Relaxed structures from a DFT study of interstitial H near the interface of SiO2 on the polar faces of Al0.25Ga0.75N

They can include metastable forms and reference structures, such as a clean host or a free molecule. Learned potentials proposed many of the starting structures, and made any amorphous part.

A periodic cell (Al40Ga118H13N150O146Si66, charge +1), relaxed in HSE06:
533
Lattice="11.0371 11.4701 0 -11.9201 11.4701 0 0.8757 -0.6175 24.9292" pbc="T T T"
N 2.306 8.835 0.445
N -2.985 7.174 0.493
N -9.18 8.839 0.452
N -3.412 18.673 0.488
N -6.852 11.062 0.597
N 4.628 11.058 0.596
N -2.535 15.63 0.637
N -2.074 4.16 0.695
N 3.305 5.711 0.711
N 0.162 6.448 0.715
N -6.06 7.929 0.696
N 5.439 7.929 0.69
N -5.652 16.347 0.699
N 2.848 17.183 0.729
N -0.285 17.915 0.704
N 5.796 16.363 0.752
N -1.159 21.047 0.85
N -1.1 1.144 0.939
N 1.039 3.398 0.857
N -0.718 9.562 0.853
N -3.691 10.315 0.854
N 7.791 10.339 0.856
N -10.029 11.891 0.876
N 1.448 11.884 0.876
N -1.546 12.597 0.928
N -4.692 13.366 0.864
N 6.784 13.381 0.882
N 0.587 14.862 0.854
N -7.78 14.163 0.957
N 3.693 14.163 0.96
Ga -1.186 7.711 1.243
Ga -7.383 9.296 1.225
Ga 4.095 9.298 1.221
Ga -1.609 19.202 1.247
Ga -0.324 4.701 1.347
Ga -3.451 5.407 1.26
Ga 1.921 7.033 1.27
Ga -4.259 8.502 1.312
Ga 7.22 8.538 1.326
Al -10.418 10.072 1.29
Al 1.058 10.062 1.288
Ga -8.169 12.311 1.334
Ga 3.311 12.316 1.326
Ga -0.753 16.174 1.35
Ga -3.88 16.906 1.262
Ga 1.485 18.505 1.275
Ga -2.465 2.399 1.419
Ga 2.788 3.973 1.433
Al 5.024 6.174 1.366
Al -1.99 10.844 1.447
Al 9.495 10.869 1.449
Ga -5.124 11.54 1.363
Ga 6.349 11.566 1.364
Ga -2.908 13.845 1.409
Ga 2.349 15.44 1.437
Al 4.577 17.641 1.384
Al 0.598 1.66 1.469
Al 0.156 13.119 1.465
Ga -6.005 14.623 1.51
Ga 5.467 14.645 1.51
N -3.443 5.452 3.246
N -1.203 7.722 3.217
N -7.37 9.229 3.223
N 4.112 9.225 3.218
N 1.107 9.983 3.202
N -3.881 16.924 3.224
N -1.641 19.195 3.214
N 0.666 21.457 3.203
N 0.633 1.648 3.328
N -0.305 4.694 3.289
N 5.019 6.213 3.261
N 1.98 7.013 3.252
N -4.318 8.485 3.259
N 7.165 8.49 3.261
N -2.032 10.796 3.314
N 9.45 10.799 3.317
N -5.142 11.56 3.306
N 6.335 11.562 3.309
N -8.186 12.328 3.295
N 3.289 12.325 3.292
N 0.186 13.115 3.323
N -2.943 13.881 3.34
N -0.756 16.163 3.279
N 4.564 17.69 3.281
N 1.529 18.485 3.255
N 2.814 4 3.36
N 8.535 13.879 3.358
N -6.004 14.681 3.407
N 5.468 14.679 3.419
N 2.364 15.469 3.365
Ga -2.085 4.214 3.93
Al 3.267 5.751 3.908
Ga 0.168 6.484 3.878
Ga -2.964 7.223 3.899
Al -6.053 7.989 3.869
Al 5.427 7.99 3.865
Al 2.389 8.759 3.884
Ga -0.692 9.5 3.866
Ga -3.816 10.271 3.921
Ga 7.665 10.284 3.924
Ga -6.901 11.019 3.926
Ga 4.577 11.02 3.924
Ga -9.966 11.802 3.884
Ga 1.513 11.797 3.88
Ga -1.592 12.593 3.933
Ga 9.887 12.601 3.936
Ga 0.59 14.906 3.949
Ga -2.527 15.68 3.93
Al -5.596 16.449 3.925
Al 5.88 16.449 3.926
Al 2.822 17.221 3.913
Ga -0.274 17.956 3.881
Ga -3.4 18.702 3.898
Al 1.945 20.232 3.887
Ga -1.132 20.979 3.869
Ga 1.033 3.442 3.951
Ga -4.706 13.342 3.972
Ga 6.77 13.348 3.975
Ga -7.796 14.129 3.952
Ga 3.683 14.126 3.953
N 3.24 5.759 5.806
N 0.191 6.455 5.848
N -2.952 7.249 5.848
N -6.061 8.028 5.777
N 5.42 8.026 5.772
N 2.409 8.741 5.807
N -0.699 9.515 5.81
N -9.977 11.812 5.824
N 1.499 11.812 5.821
N -5.588 16.446 5.811
N 5.886 16.446 5.818
N 2.793 17.228 5.811
N -0.254 17.923 5.847
N -3.393 18.717 5.843
N 1.965 20.211 5.81
N -1.141 20.984 5.811
N 1 3.447 5.877
N -2.034 4.218 5.873
N -3.852 10.311 5.873
N 7.627 10.311 5.875
N -6.877 11.01 5.885
N 4.601 11.008 5.884
N -1.6 12.586 5.861
N 9.882 12.585 5.866
N -4.725 13.312 5.9
N 6.752 13.311 5.906
N -7.8 14.123 5.885
N 3.674 14.121 5.888
N 0.553 14.916 5.874
N -2.478 15.687 5.866
Al 1.932 6.984 6.42
Al 4.146 9.254 6.449
Ga -2.044 10.781 6.448
Al 1.489 18.454 6.422
Ga 0.621 1.625 6.473
Ga 2.785 3.963 6.456
Al -0.291 4.699 6.453
Ga -3.397 5.466 6.518
Ga 5.015 6.25 6.502
Ga -1.172 7.745 6.459
Ga -4.301 8.508 6.497
Ga 7.177 8.51 6.496
Al -7.332 9.255 6.451
Ga 1.06 10.033 6.454
Ga 9.436 10.784 6.45
Al -5.151 11.558 6.484
Al 6.326 11.56 6.486
Ga -8.217 12.313 6.48
Ga 3.26 12.312 6.48
Ga 0.178 13.093 6.471
Ga -2.935 13.868 6.459
Ga 8.543 13.87 6.458
Ga -6.019 14.66 6.49
Ga 5.457 14.66 6.49
Ga 2.341 15.431 6.456
Al -0.734 16.168 6.454
Ga -3.837 16.938 6.519
Ga 4.572 17.72 6.502
Ga -1.613 19.217 6.461
Ga 0.619 21.505 6.457
N -0.292 4.669 8.335
N 1.935 6.963 8.32
N -0.736 16.138 8.334
N 1.49 18.433 8.322
N 0.653 1.579 8.413
N 2.814 3.922 8.387
N -1.198 7.772 8.403
N -7.297 9.232 8.361
N 4.183 9.231 8.36
N -10.409 10.095 8.418
N 1.07 10.094 8.416
N -2.037 10.768 8.38
N 9.442 10.767 8.383
N -5.157 11.58 8.377
N 6.321 11.578 8.378
N -8.245 12.357 8.43
N 3.233 12.355 8.431
N 0.21 13.048 8.411
N -2.94 13.856 8.373
N 8.539 13.856 8.374
N -6.051 14.7 8.438
N 5.426 14.699 8.44
N 2.37 15.39 8.387
N -1.641 19.242 8.403
N -3.441 5.445 8.467
N 5.065 6.247 8.49
N -4.342 8.483 8.459
N 7.138 8.482 8.457
N -3.882 16.915 8.465
N 4.621 17.718 8.492
Ga 0.122 6.464 8.935
Ga 2.386 8.762 8.912
Al -7.801 14.148 8.937
Al 3.677 14.147 8.937
Ga -0.321 17.934 8.937
Ga 1.944 20.232 8.912
Ga 1.035 3.392 9.033
Ga -2.06 4.167 9.015
Ga 3.28 5.686 9.027
Ga -3.817 10.283 8.998
Ga 7.662 10.284 8.999
Ga -6.914 11.042 9.022
Ga 4.564 11.041 9.023
Al -9.961 11.841 9.044
Al 1.517 11.84 9.043
Ga -1.608 12.572 8.969
Ga 9.871 12.573 8.97
Ga -4.71 13.38 9.021
Ga 6.769 13.381 9.02
Ga 0.593 14.861 9.033
Ga -2.502 15.636 9.016
Ga 2.838 17.155 9.027
Ga -2.962 7.24 9.102
Al -6.053 8.008 9.148
Al 5.426 8.009 9.148
Ga -0.698 9.538 9.072
Al -5.597 16.423 9.135
Al 5.881 16.423 9.134
Ga -3.404 18.711 9.103
Ga -1.14 21.009 9.075
N 2.362 8.689 10.847
N -7.831 14.195 10.772
N 3.646 14.195 10.772
N 1.92 20.158 10.845
N -2.043 4.105 10.923
N 0.159 6.487 10.857
N -3.782 10.292 10.913
N 7.697 10.291 10.914
N -1.619 12.586 10.87
N 9.86 12.586 10.87
N -2.486 15.575 10.924
N -0.283 17.957 10.858
N 0.994 3.309 10.976
N 3.206 5.724 11.008
N -2.941 7.242 11.04
N -6.946 11.022 11.008
N 4.533 11.022 11.008
N -9.926 11.857 10.993
N 1.552 11.857 10.993
N -4.665 13.384 10.967
N 6.814 13.384 10.967
N 0.551 14.779 10.976
N 2.764 17.193 11.008
N -3.383 18.711 11.041
N -6.134 8.078 11.137
N 5.346 8.078 11.137
N -0.649 9.579 11.069
N -5.605 16.401 11.094
N 5.874 16.401 11.093
N -1.09 21.049 11.071
Al 1.878 6.954 11.169
Al 1.437 18.423 11.168
Al 0.549 1.539 11.549
Ga -0.28 4.672 11.517
Ga -2.044 10.831 11.535
Ga 9.435 10.832 11.537
Ga -5.125 11.581 11.512
Ga 6.354 11.582 11.513
Ga -8.118 12.469 11.488
Ga 3.362 12.469 11.491
Al 0.107 13.009 11.549
Al -2.896 13.838 11.544
Al 8.583 13.839 11.543
Ga -0.721 16.141 11.517
Ga 2.75 3.892 11.642
Al -7.535 9.332 11.649
Ga -10.3 10.049 11.563
Ga 1.177 10.05 11.558
Ga -6.099 14.551 11.572
Ga 5.38 14.551 11.572
Ga 2.308 15.361 11.642
Ga -3.316 5.406 11.658
Ga -1.144 7.737 11.733
Ga -4.258 8.541 11.676
Ga 7.221 8.542 11.678
Al 3.944 9.334 11.653
Ga -3.758 16.876 11.659
Ga -1.586 19.208 11.733
Ga 4.974 6.218 11.795
Ga 4.533 17.686 11.794
O -6.848 13.46 13.028
O 4.629 13.459 13.027
O -8.794 9.721 13.104
O 2.696 9.72 13.109
O 0.235 0.944 13.162
H 2.806 3.785 13.165
O -0.208 12.415 13.162
O -2.604 13.604 13.234
O 8.875 13.603 13.233
H 2.359 15.253 13.165
O -0.101 5.144 13.252
H -0.935 7.851 13.251
O -4.986 11.397 13.281
O 6.492 11.396 13.281
O -0.545 16.611 13.254
H -1.378 19.318 13.252
O -2.787 5.25 13.373
O -3.949 8.918 13.441
O 7.529 8.918 13.444
O -3.232 16.717 13.376
O 4.972 6.056 13.622
O 4.531 17.52 13.621
O -2.398 11.042 13.713
O 9.082 11.041 13.711
Si -1.623 12.55 13.94
Si 9.857 12.551 13.94
Si -3.98 10.408 14.025
Si 7.499 10.41 14.026
Si -1.4 5.232 14.184
Si -1.844 16.7 14.185
Si -6.722 13.735 14.639
Si 4.759 13.735 14.639
O 2.824 19.157 14.648
O 3.261 7.686 14.659
Si -8.48 9.266 14.683
Si 3.006 9.269 14.69
O -5.549 14.876 14.782
O 5.932 14.875 14.78
O -7.098 10.038 14.924
O 4.393 10.03 14.933
Si 4.133 6.349 14.964
Si 3.694 17.818 14.963
O -8.195 14.17 15.146
O 3.285 14.172 15.144
O -1.316 3.996 15.216
O 2.999 5.211 15.232
O -1.395 6.542 15.172
O -1.76 15.469 15.223
O 2.557 16.684 15.235
O -1.839 18.012 15.172
O -0.85 1.451 15.474
O -4.557 10.472 15.546
O 6.928 10.478 15.55
O -1.293 12.923 15.475
O -6.313 12.477 15.552
O 5.163 12.476 15.551
O 1.153 3.222 15.682
O 0.712 14.694 15.68
Si 2.684 3.736 15.816
O -9.611 9.533 15.811
O 1.879 9.548 15.818
Si -6.102 10.91 15.847
Si 2.245 15.207 15.816
O -3.732 5.574 15.897
Si 5.382 10.912 15.854
O -4.179 17.045 15.9
Si -0.412 2.942 16.001
Si -0.851 14.412 16
Si -4.808 15.531 16.072
Si 6.675 15.531 16.071
O -6.438 6.561 16.331
O 5.04 6.556 16.334
Si -2.539 6.652 16.288
Si -2.984 18.122 16.285
O -2.845 8.249 16.528
O 8.626 8.244 16.534
O -0.564 9.641 16.651
O -3.787 14.475 16.744
O 7.693 14.469 16.738
O -1.013 21.104 16.662
Si 0.964 9.387 17.162
O -5.995 15.722 17.161
O 5.484 15.725 17.155
Si 0.519 20.847 17.159
O -6.567 10.562 17.346
O 2.966 3.784 17.385
Si -2.01 9.377 17.353
Si 9.459 9.372 17.361
O 4.92 10.569 17.355
O 2.522 15.249 17.386
O -0.858 3.04 17.567
O -2.876 10.725 17.634
O 8.6 10.72 17.646
O -1.298 14.508 17.569
Si 5.578 5.747 17.666
O -2.021 6.162 17.743
Si 5.143 17.221 17.663
O -2.464 17.626 17.742
O 1.08 7.933 17.918
O 0.628 19.392 17.917
Si -2.411 2.953 18.071
Si -2.849 14.416 18.07
O -10.046 10.519 18.228
O 1.423 10.532 18.236
O -4.567 6.263 18.494
O 6.911 6.253 18.502
Si 3.119 4.601 18.744
O 4.379 5.624 18.73
Si 2.684 16.066 18.744
O 3.937 17.095 18.723
Si -3.057 5.761 18.921
O -1.602 8.905 18.852
Si -6.543 11.001 18.897
Si 4.938 11.003 18.909
O -3.044 13.044 18.876
O 8.437 13.045 18.871
Si -3.5 17.223 18.913
O -2.063 20.357 18.86
O 1.818 5.532 18.978
Si -3.451 11.493 18.96
Si 8.028 11.499 18.97
O 1.38 16.995 18.982
O -2.899 4.15 19.064
O -7.434 12.347 19.098
O 4.045 12.345 19.113
O -3.33 15.611 19.082
O -5.022 11.391 19.187
O 6.459 11.391 19.202
Si 1.378 7.058 19.276
Si 0.939 18.521 19.273
Si -10.234 11.08 19.748
O 3.386 3.417 19.8
O -7.032 9.719 19.784
O 4.451 9.717 19.791
Si 1.244 11.083 19.761
O 2.946 14.886 19.803
O 2.101 1.158 19.953
O 2.609 7.792 20.021
O 1.664 12.629 19.977
O 2.158 19.268 20.02
Si -8.339 13.309 20.053
Si 3.147 13.31 20.072
Si -1.525 9.832 20.185
Si 9.951 9.832 20.182
O 11.195 10.846 20.174
O -0.285 10.856 20.195
O -2.577 6.479 20.282
O 0.094 6.89 20.273
O -2.815 10.782 20.27
O 8.665 10.781 20.279
O -3.016 17.911 20.296
O -0.349 18.341 20.273
Si -8.211 9.095 20.71
Si 3.27 9.09 20.714
O 2.143 10.243 20.805
O -9.334 10.252 20.801
Si -1.302 7.118 21.048
Si -1.741 18.591 21.038
O -1.451 8.708 21.322
O -1.882 20.174 21.321
O -7.575 13.341 21.476
O 3.91 13.355 21.493
O -6.123 11.199 22.099
O 5.354 11.215 22.104
O -7.842 8.655 22.237
O 3.642 8.65 22.244
H -3.048 15.752 22.287
O -1.388 6.461 22.561
Si -6.683 12.609 22.573
Si 4.819 12.636 22.591
O -1.862 17.921 22.559
O 5.307 4.182 23.185
O -5.341 8.631 23.176
O 6.18 8.635 23.171
O -3.133 15.424 23.194
O 4.91 15.664 23.24
O -0.457 15.802 23.231
O 0 4.293 23.298
O 2.745 4.742 23.339
O 1.544 7.335 23.263
O -5.471 13.395 23.338
O 1.111 18.801 23.257
O -1.269 1.935 23.389
O -2.693 4.123 23.405
O -4.089 6.248 23.406
O -1.636 13.366 23.354
O 6.008 13.421 23.366
O 2.316 16.168 23.357
O -4.467 17.725 23.419
O 1.566 0.892 23.521
O 4.722 6.602 23.539
Ga -5.449 10.366 23.539
Ga 6.025 10.375 23.537
O 1.128 12.352 23.521
O -2.764 8.316 23.582
Si 2.697 8.391 23.554
O 8.742 8.395 23.557
O -1.135 10.313 23.63
O 10.345 10.382 23.635
O -3.704 10.902 23.588
O 7.758 10.944 23.602
O 4.231 18.081 23.557
Si 2.267 19.859 23.556
Ga 1.178 5.595 23.687
Si -2.529 6.729 23.68
O -9.453 9.875 23.684
O 2.023 9.877 23.681
O -7.782 12.136 23.735
O 3.705 12.138 23.741
Ga 6.58 15.195 23.729
Ga 0.779 17.063 23.687
Si -2.943 18.311 23.701
Si -1.267 3.475 23.809
Si 4.193 5.092 23.842
Si 6.179 7.236 23.847
Si -1.594 14.877 23.806
Ga -5.019 15.136 23.775
Ga -0.181 0.622 23.889
Si -5.331 7.231 23.85
Ga -0.601 12.004 23.886
Si 3.768 16.546 23.859
Si -2.612 9.837 24.015
Si 8.873 9.913 24.024
Si -9.19 11.424 24.049
Si 2.303 11.422 24.049
H 1.937 2.758 24.763
H 0.102 9.037 24.763
H -3.859 12.692 24.772
H 7.621 12.732 24.788
H 1.508 14.218 24.761
H -0.335 20.531 24.76
H -6.853 13.55 24.872
H 4.661 13.581 24.877
